DFT results

crystal & symmetry & system & theory & γ$_{surf}$ [J/m2] \\
\hline
intermetallic MgHfNi$_2$Bi$_2$ & I-42d & (110)-oriented surface, 4.4 Å thick layer & PBEsol & 1.17 \\